monoclinic strontium tungsten oxide (SrW2O6) [C2/m, No. 12] by BLYP → volume per atom 14.9 Å³/atom
rhombohedral Pb3Sn2Se4Te [R3m, No. 160] by hybrid DFT (HSE06) (remark: doubtful: the cell's symmetry or starting geometry may have kept it from a lower structure) → calculated band gap Eg 0.48 eV
rhombohedral Cs3PS3 [R3m, No. 160], uniaxial strain ε = -0.75% along [1-100] by MACE-MPA-0 (machine-learned potential) → energy difference ΔE with respect to the unstrained lattice 0.067 meV atom⁻¹, uniaxial stress σ (positive in tension) -0.087 GPa
monoclinic silver lead aluminum telluride (AgPbAlTe3) [Cm, No. 8] by PBEsol+U (remark: doubtful) → hole effective mass (harmonic mean over directions) 0.689 m_e
monoclinic H2Ba2SOI2 [Cm, No. 8], in the H2Pb2SOI2 lattice by DSH → calculated band gap Eg 4.62 eV
rhombohedral bismuth iron oxide (BiFeO3) [R-3c, No. 167] by LDA+U → magnetic moment 1.00 μB per atom; vs measured: BiFeO3 (perovskite): saturation moment per atom = 0.01 μB (in a saturating field, 5 K, weak ferromagnetism of canted antiferromagnet, epitaxial film, SQUID magnetometry)
tetragonal CrMnAl intermetallic [I4mm, No. 107] by HISS → lowest optical phonon frequency at Γ (imaginary shown as negative) 257.8 cm^-1
monoclinic barium strontium silicide (BaSr7Si16) [Pm, No. 6] by DFT (r2SCAN) (remark: doubtful) → static k value 18.6
orthorhombic Co6Zn3Si2Ge [Cmmm, No. 65], biaxially strained by +2% in the (001) plane by DFT (r2SCAN) → electronic density of states near the Fermi level (within about 0.4 eV) 0.527 states/eV per atom, energy difference ΔE with respect to the unstrained lattice 5.784 meV atom⁻¹, avg. in-plane stress (+ = tension) 4.810 GPa
tetragonal Hf2MoAg intermetallic [P4/mmm, No. 123] by hybrid DFT (HSE06) (remark: without LO-TO splitting) → highest phonon wavenumber at q = 0 (without LO–TO splitting) 207 cm^-1
tetragonal NiCu2In intermetallic [P4/mmm, No. 123] by DFT (PBEsol) → calculated band gap Eg 0.00 eV
trigonal cesium scandium cadmium bromide (CsScCdBr6) [P312, No. 149], in the CsScCdCl6 lattice by DFT (r2SCAN) → static k value 7.2
rhombohedral Al5PAs2Sb2 [R3m, No. 160] by hybrid DFT (HSE06) → calculated lowest direct bandgap 1.283 eV, hole effective mass (harmonic mean over directions) 0.251 m_e
tetragonal PtAu3 intermetallic [P4/mmm, No. 123] by RPA@r2SCAN → ΔHf 0.04 eV/atom
RhNi2Mg3 [P4/mmm] by r2SCAN+rVV10 → volume per atom 13.9 Å³/atom
orthorhombic BaZrAu2Ga2 intermetallic [Amm2, No. 38] by SevenNet-l3i5 (machine-learned potential) → volume per atom 24.0 Å³/atom